Calculated properties

## rhombohedral NiCoSi4 in R-3m
SCAN results
density of electronic states g(E) within roughly 0.4 eV on either side of the Fermi level: 0.183 states/eV per atom